First-principles data

the study of adsorption in HSE06+D4 (starting from r2SCAN+rVV10's structures) run on (001)-oriented monoclinic AgCuReCl6 surface in P21, monoclinic, slab: large finished: E_ads of H2O (HSE06+D4) = -0.50 eV
the study of adsorption in HSE06+D4 (starting from r2SCAN+D4's structures) run on (0001)-oriented trigonal antimony selenobromide surface in P-3m1, trigonal finished: E_ads of H2O (HSE06+D4) = -0.14 eV
the study of adsorption in HSE06+D4 (starting from r2SCAN's structures) run on (101)-oriented anatase titanium dioxide surface, slab: large finished: E_ads of H2O (HSE06+D4) = -0.82 eV, E_ads of NH3 (HSE06+D4) = -1.13 eV, E_ads(H2O) − E_ads(NH3) (HSE06+D4) = 0.31 eV
the study of adsorption in HSE06+D4 (starting from r2SCAN's structures) run on Hf5W3O19 in P-1, (100) surface finished: E_ads of H2O (HSE06+D4) = -1.25 eV, E_ads of NH3 (HSE06+D4) = -1.58 eV, E_ads(H2O) − E_ads(NH3) (HSE06+D4) = 0.33 eV
the study of adsorption in HSE06+D4 (starting from r2SCAN's structures) run on (100)-oriented monoclinic KAgSc2V4O14 surface in P21, monoclinic, slab: large finished: E_ads of H2O (HSE06+D4) = -0.91 eV
the study of adsorption in HSE06+D4 (starting from r2SCAN's structures) run on kyawthuite (BiSbO4) in C2/c, (100) surface, slab: large finished: E_ads of H2O (HSE06+D4) = -0.83 eV
the study of adsorption in HSE06+D4 (starting from r2SCAN's structures) run on (100)-oriented monoclinic Ca2Zr3O8 surface in C2/m, monoclinic finished: E_ads of H2O (HSE06+D4) = -0.99 eV
the study of adsorption in HSE06+D4 (starting from r2SCAN's structures) run on CaCoZr2O6 in R-3, (0001) surface finished: E_ads of H2O (HSE06+D4) = -0.56 eV, E_ads of NH3 (HSE06+D4) = -1.03 eV, E_ads(H2O) − E_ads(NH3) (HSE06+D4) = 0.47 eV
the study of adsorption in HSE06+D4 (starting from r2SCAN's structures) run on (001)-oriented triclinic ZnFe2(SeO4)4 surface in P-1, triclinic finished: E_ads of H2O (HSE06+D4) = -0.96 eV, E_ads of NH3 (HSE06+D4) = -1.42 eV, E_ads(H2O) − E_ads(NH3) (HSE06+D4) = 0.46 eV
the study of adsorption in HSE06+D4 (starting from r2SCAN's structures) run on (0001)-oriented ilmenite-type ZnMnO3 surface, slab: large finished: E_ads of H2O (HSE06+D4) = -0.81 eV, E_ads of NH3 (HSE06+D4) = -0.93 eV, E_ads(H2O) − E_ads(NH3) (HSE06+D4) = 0.12 eV
the study of adsorption in HSE06+D4 (starting from r2SCAN's structures) run on (001)-oriented tetragonal Ba2CuTaNb2O10 surface in P4/mmm, tetragonal, slab: large finished: E_ads of H2O (HSE06+D4) = -0.95 eV, E_ads of NH3 (HSE06+D4) = -1.38 eV, E_ads(H2O) − E_ads(NH3) (HSE06+D4) = 0.42 eV